When the (010) face of monoclinic Li$_{2}$AgBr$_{3}$ in C2/m (film thickness 6.0 Å) is calculated with DFT-PBE, the electron affinity is 3.30 eV.